Calculated properties

1. monoclinic CoAg₄Al₃ [Pm], using the CoAg₄Cu₃ cell parameters: HSE06 density of electronic states g(E) within roughly 0.4 eV on either side of the Fermi level 0.259 states/eV per atom, maximum spin magnetic moment on a single atom 1.682 μB
2. orthorhombic Au₂SnBi [Pmmn]: GGA-PBEsol (remark: doubtful) density of electronic states g(E) within roughly 0.4 eV on either side of the Fermi level 0.369 states/eV per atom
3. NbMo3S2Se6 [P-6m2]: LDA density of electronic states g(E) within roughly 0.4 eV on either side of the Fermi level 0.200 states/eV per atom
4. Zr5S8 [R-3m]: vdW-DF3-opt2 density of electronic states g(E) within roughly 0.4 eV on either side of the Fermi level 0.378 states/eV per atom